## BaScAgS2Se (space group Cmcm), (110) surface, 7.7 Å film
vdW-DF-C09 results
remark: doubtful: it includes the strain energy of another functional's geometry
surface energy: 0.73 J/m2

## In6Pd6Ca (space group Immm, no. 71), substitutional gold impurity at the palladium site (site 2 of 2), 8.33% Au-doped
r2SCAN+SOC results
density of states within about 0.4 eV of the Fermi level: 0.448 states/eV per atom

## K2CsOCl (space group P4/mbm, no. 127)
HSE06 results
shear modulus (Hill average): 11.08 GPa
Young's modulus (Hill average): 27.96 GPa
elastic constant C11: 35.05 GPa
elastic constant C12: 11.89 GPa
elastic constant C13: 9.94 GPa
elastic constant C33: 42.71 GPa

## Al3InN2P2 (space group Pm, no. 6), substitutional tin impurity at the indium site, 1 of 4 replaced
HSE06 results
calculated widest gap near the Fermi level: 0.549 eV
calculated gap between filled and empty levels: 0.000 eV

## Ag2TeS3 (space group Cc), (010) surface, 11.4 Å film
HSE06 results
electron affinity: 3.25 eV

## TaPO5 (space group P4/nmm, no. 129), substitutional germanium impurity at the phosphorus site, 1 of 8 replaced
r2SCAN+D3(BJ) results
substitution energy: 5.23 eV

## CsClF6(11-20) surface (space group R-3m, no. 166), 5.7 Å slab
PBEsol+D3 results
remark: doubtful: it includes the strain energy of another functional's geometry
surface energy: 0.27 J/m2

## ScCu5Ga7 (space group C2)
vdW-DF2 results
density of states within about 0.4 eV of the Fermi level: 0.285 states/eV per atom

## SnGa2La2 (space group P4/mbm, no. 127)
HSE06 results
density of states within about 0.4 eV of the Fermi level: 0.417 states/eV per atom

## RbFrO4 (space group C2/m, no. 12)
r2SCAN results
lattice constant a: 7.817 Å
lattice constant b: 4.320 Å
lattice constant c: 8.457 Å

## bismuth orthoniobate (space group P-1, no. 2), substitutional zinc impurity at the bismuth site (6-fold site), 1 of 4 replaced
r2SCAN+D3(BJ)-ATM results
substitution energy: 1.49 eV

## Rh2VTi (space group P4/mmm, no. 123)
MACE-MPA-0 (machine-learned potential) results
energy of mixing from TiRh and VRh in the P4/mmm structure: 25.23 meV/atom

## dititanium nitride (space group P-3m1, no. 164), neutral titanium-site vacancy, N-rich limit, 27-atom supercell
r2SCAN results
defect formation energy: 1.72 eV

## GaTi2(001) surface (space group Cmcm, no. 63), 4.5 Å slab
r2SCAN results
surface energy: 1.96 J/m2

## MgCaBa3(010) surface (space group Cmcm, no. 63), 12.1 Å slab
PBEsol results
work function: 2.44 eV

## Ga4Ag3CuPt8 (space group Immm, no. 71)
PET-OMAD-S (machine-learned potential) results
bulk modulus: 190 GPa

## CsGaP (space group Immm), (100) surface, 3.8 Å film
r2SCAN+D3(BJ)-ATM+SOC results
electron affinity: 1.98 eV

## PtIr8(101) surface (space group I4/mmm, no. 139), 10.4 Å slab
PBEsol results
surface energy: 3.21 J/m2

## CrIr3 (space group Pmmn)
PET-OMat-S (machine-learned potential) results
lowest optical phonon at the zone centre (negative if imaginary): 100.2 cm⁻¹

## Mo2TiSi2C5 (space group R3m, no. 160), neutral silicon-site vacancy (site 1 of 2), 40-atom simulation cell
HSE06 results
density of states within about 0.4 eV of the Fermi level: 0.301 states/eV per atom

## V2CS (space group R-3m, no. 166), substitutional phosphorus impurity at the sulfur site, 1 of 7 replaced
HSE06 results
remark: doubtful: it includes the strain energy of another functional's geometry
substitution energy: 0.65 eV

## NiZr2S4 (space group Cm, no. 8), neutral zirconium-on-nickel antisite defect, 35-atom supercell, referenced to the pure elements
WC results
remark: doubtful: it includes the strain energy of another functional's geometry
defect formation energy: -0.32 eV

## GaMg (space group Cmcm, no. 63), substitutional indium impurity at the magnesium site, 1 of 12 replaced
SCAN results
remark: doubtful: it includes the strain energy of another functional's geometry
substitution energy: 0.47 eV

## Zn2HgCdMg2Te6 (space group C2, no. 5)
PET-OMat-S (machine-learned potential) results
shear modulus (Hill average): 15.06 GPa
Young's modulus (Hill average): 39.76 GPa
highest zone-centre vibration of the computed cell: 261.8 cm⁻¹
energy of mixing from MgHgZnTe3 and MgCdZnTe3 in the Imm2 structure: 0.225 meV/atom
Poisson's ratio (Hill average): 0.320
longitudinal speed of sound in a polycrystal: 3.308 km/s